1. adsorbate-free Co(0001), surface Co atom (bonded to 9 Co, and to 2 O of the adsorbate; 0.3 Å above the adsorbate-free surface's top heavy atom) beside the adsorbed product of the step O2 → O* + O* (O2 dissociates at its O-O bond), surface coverage 1.19 nm⁻²: r²SCAN+rVV10 (remark: the product may have lower forms) shortest Co-Co bond distance 2.44 angstrom, d_max(Co–Co) 2.64 angstrom, interatomic distance of the Co-O bond (substrate to adsorbate) 1.92 angstrom